Relaxed structures from a DFT study of these cases:
- the reaction Mn(OH)* + Cl* + H2O(g) → Mn(OH)2* + HCl(g) at a top Mn atom (originally bonded to 5 Cl) on MnCl2(10-14)
- the reaction Mn(OH)2* → Mn vacancy + Mn(OH)2(g) at a top Mn atom (originally bonded to 5 Cl) on MnCl2(10-14)
- the reaction Mn* + 2 Cl* → Mn vacancy + MnCl2(g) at a top Mn atom (originally bonded to 5 Cl) on MnCl2(10-14)
- the reaction Mn* + 2 Cl* + 2 H2O(g) → Mn vacancy + Mn(OH)2(g) + 2 HCl(g) at a top Mn atom (originally bonded to 5 Cl) on MnCl2(10-14)
- the etch reaction MnCl2(s) + 2 H2O(g) → Mn(OH)2(g) + 2 HCl(g) of bulk MnCl2 (R-3m)
- a top Mn atom (originally bonded to 5 Cl) carrying 1 OH (the surface has 1 Cl fewer) on MnCl2(10-14)
- a top Mn atom (originally bonded to 5 Cl) carrying 2 OH (the surface has 2 Cl fewer) on MnCl2(10-14)

They can include metastable forms and reference structures, such as a clean host or a free molecule. Learned potentials proposed many of the starting structures, and made any amorphous part.

A slab (46 Cl, 2 H, 24 Mn and 2 O atoms, net moment 120 μB), relaxed in r2SCAN+rVV10 with the first 18 atoms held:
74
Lattice="13.1473 0 0 5.2802 12.0403 0 0 0 27.5" pbc="T T F"
Cl 13.055 0.14 6
Cl 2.979 2.147 6
Cl 6.051 4.154 6
Cl 9.121 6.161 6
Cl 12.193 8.168 6
Cl 15.264 10.174 6
Cl 8.175 0.903 6.336
Cl 11.246 2.909 6.336
Cl 14.317 4.916 6.336
Cl 4.241 6.923 6.336
Cl 7.312 8.93 6.336
Cl 10.383 10.937 6.336
Mn 10.707 0.38 6.488
Mn 13.779 2.386 6.488
Mn 3.703 4.393 6.488
Mn 6.774 6.4 6.488
Mn 9.845 8.407 6.488
Mn 12.916 10.414 6.488
Mn 8.001 1.144 8.836
Mn 11.066 3.185 8.814
Mn 14.176 5.166 8.831
Mn 4.097 7.193 8.838
Cl 14.764 7.606 8.85
Mn 7.149 9.164 8.833
Cl 4.687 9.646 8.836
Mn 10.202 11.18 8.838
Cl 10.544 0.681 8.935
Cl 5.529 1.582 8.876
Cl 13.574 2.649 8.938
Cl 8.598 3.586 8.878
Cl 3.521 4.686 8.923
Cl 11.699 5.6 8.883
Cl 6.59 6.677 8.92
Cl 9.658 8.692 8.921
Cl 12.718 10.707 8.919
Cl 7.716 11.611 8.861
H 12.939 0.492 10.85
Cl 2.944 2.123 11.336
Cl 15.239 10.22 11.259
Cl 7.941 1.244 11.394
Mn 5.448 1.641 11.443
Cl 11.027 3.233 11.382
Cl 6.034 4.148 11.363
Cl 14.128 5.262 11.377
Cl 9.143 6.155 11.362
Cl 4.055 7.336 11.373
Mn 14.737 7.723 11.408
Cl 12.22 8.166 11.364
Cl 7.077 9.228 11.383
Mn 4.62 9.881 11.394
Cl 10.108 11.261 11.381
Mn 7.567 11.691 11.427
Mn 8.537 3.681 11.45
Mn 11.657 5.68 11.461
O 5.415 11.905 11.502
Mn 12.87 0.279 13.547
O 17.443 10.216 13.474
Mn 15.262 10.42 13.709
Mn 2.764 2.385 13.773
Mn 5.845 4.428 13.792
Mn 8.955 6.457 13.79
Mn 12.086 8.45 13.8
Cl 5.3 1.878 13.929
Cl 11.516 5.921 13.944
Cl 14.677 7.916 13.902
Cl 7.496 11.857 13.939
Cl 13.553 2.593 14.039
Cl 8.382 3.937 13.952
H 4.752 9.555 14.009
Cl 10.577 0.654 14.199
Cl 3.507 4.632 14.309
Cl 6.581 6.701 14.259
Cl 9.72 8.675 14.302
Cl 12.874 10.651 14.277

A slab (46 Cl, 2 H, 24 Mn and 2 O atoms, net moment 120 μB), relaxed in r2SCAN+rVV10 with the first 18 atoms held:
74
Lattice="13.1473 0 0 5.2802 12.0403 0 0 0 27.5" pbc="T T F"
Cl 13.055 0.14 6
Cl 2.979 2.147 6
Cl 6.051 4.154 6
Cl 9.121 6.161 6
Cl 12.193 8.168 6
Cl 15.264 10.174 6
Cl 8.175 0.903 6.336
Cl 11.246 2.909 6.336
Cl 14.317 4.916 6.336
Cl 4.241 6.923 6.336
Cl 7.312 8.93 6.336
Cl 10.383 10.937 6.336
Mn 10.707 0.38 6.488
Mn 13.779 2.386 6.488
Mn 3.703 4.393 6.488
Mn 6.774 6.4 6.488
Mn 9.845 8.407 6.488
Mn 12.916 10.414 6.488
Mn 8.009 1.128 8.831
Mn 11.074 3.176 8.812
Mn 14.176 5.163 8.836
Mn 4.092 7.18 8.84
Mn 7.17 9.149 8.84
Mn 10.201 11.18 8.839
Cl 10.551 0.67 8.934
Cl 5.536 1.579 8.879
Cl 13.578 2.646 8.936
Cl 8.598 3.579 8.86
Cl 3.518 4.678 8.921
Cl 11.695 5.597 8.882
Cl 6.591 6.67 8.92
Cl 14.763 7.601 8.868
Cl 9.671 8.688 8.92
Cl 4.709 9.629 8.871
Cl 12.723 10.702 8.922
Cl 7.713 11.606 8.88
H 12.896 0.345 10.828
Cl 2.935 2.134 11.322
Cl 12.202 8.18 11.342
Cl 15.309 10.193 11.272
Cl 7.95 1.239 11.382
Mn 5.439 1.652 11.442
Cl 11.023 3.222 11.377
Mn 8.525 3.695 11.413
Cl 6.03 4.148 11.36
Cl 14.113 5.267 11.383
Cl 9.135 6.155 11.359
Cl 4.045 7.289 11.381
Mn 14.727 7.729 11.446
Cl 7.136 9.206 11.392
Mn 4.682 9.782 11.445
Cl 10.112 11.272 11.382
Mn 11.647 5.693 11.456
Mn 7.563 11.69 11.451
O 5.403 11.831 11.527
Mn 12.781 0.412 13.517
Mn 15.143 10.636 13.696
O 10.774 0.39 13.786
H 10.27 1.21 13.797
Mn 2.713 2.424 13.751
Mn 5.854 4.389 13.801
Mn 8.994 6.436 13.802
Mn 12.068 8.531 13.77
Cl 5.311 1.895 13.924
Cl 8.441 3.841 13.908
Cl 11.485 5.913 13.933
Cl 14.53 7.986 13.915
Cl 4.457 9.932 13.934
Cl 7.493 11.981 13.938
Cl 13.471 2.677 14.037
Cl 12.803 10.806 14.23
Cl 3.494 4.64 14.282
Cl 6.652 6.6 14.336
Cl 9.724 8.696 14.285

A slab (46 Cl, 2 H, 24 Mn and 2 O atoms, net moment 120 μB), relaxed in r2SCAN+rVV10 with the first 18 atoms held:
74
Lattice="13.1473 0 0 5.2802 12.0403 0 0 0 27.5" pbc="T T F"
Cl 13.055 0.14 6
Cl 2.979 2.147 6
Cl 6.051 4.154 6
Cl 9.121 6.161 6
Cl 12.193 8.168 6
Cl 15.264 10.174 6
Cl 8.175 0.903 6.336
Cl 11.246 2.909 6.336
Cl 14.317 4.916 6.336
Cl 4.241 6.923 6.336
Cl 7.312 8.93 6.336
Cl 10.383 10.937 6.336
Mn 10.707 0.38 6.488
Mn 13.779 2.386 6.488
Mn 3.703 4.393 6.488
Mn 6.774 6.4 6.488
Mn 9.845 8.407 6.488
Mn 12.916 10.414 6.488
Mn 8.019 1.139 8.834
Mn 11.089 3.146 8.836
Mn 14.162 5.157 8.834
Mn 4.09 7.158 8.835
Mn 7.163 9.171 8.834
Mn 10.224 11.167 8.835
Cl 10.52 0.665 8.924
Cl 5.55 1.57 8.88
Cl 13.589 2.678 8.924
Cl 8.616 3.586 8.904
Cl 3.517 4.679 8.924
Cl 11.681 5.596 8.891
Cl 6.593 6.678 8.925
Cl 14.756 7.597 8.903
Cl 9.667 8.678 8.923
Cl 4.683 9.595 8.878
Cl 12.734 10.692 8.925
Cl 7.755 11.605 8.861
Cl 13.025 0.135 11.311
Cl 2.996 2.17 11.311
Cl 7.96 1.222 11.403
Mn 5.47 1.648 11.444
Cl 11.033 3.253 11.416
Cl 6.044 4.137 11.396
Cl 14.087 5.249 11.416
Mn 11.612 5.7 11.443
Cl 9.108 6.16 11.392
Cl 4.033 7.248 11.403
Cl 12.198 8.179 11.393
Cl 7.115 9.263 11.395
Mn 4.644 9.701 11.442
Cl 15.28 10.173 11.397
Cl 10.155 11.251 11.397
Mn 7.659 11.748 11.437
Mn 8.545 3.659 11.469
Mn 14.714 7.69 11.467
O 2.155 0.055 13.503
Mn 13.109 0.379 13.777
Mn 2.734 2.19 13.776
Mn 5.802 4.342 13.833
Mn 8.907 6.407 13.821
Mn 12.05 8.459 13.822
Mn 15.186 10.477 13.832
Cl 5.313 1.785 13.946
Cl 4.581 9.898 13.944
Cl 8.39 3.875 13.965
Cl 11.473 5.913 13.967
Cl 14.579 7.919 13.964
H 7.881 11.412 14.019
O 13.925 2.157 14.25
Cl 10.712 0.646 14.316
Cl 3.453 4.492 14.312
Cl 6.559 6.593 14.342
Cl 9.669 8.672 14.305
Cl 12.819 10.684 14.343
H 13.41 2.948 14.428

A molecule (2 H, 1 Mn and 2 O atoms, net moment 5 μB), relaxed in r2SCAN+rVV10:
5
pbc="F F F"
Mn 0.077 0.031 -0.031
O 0.369 -1.414 -1.093
H 0.296 -2.336 -0.848
O 0.001 1.564 0.941
H -0.744 2.156 1.032
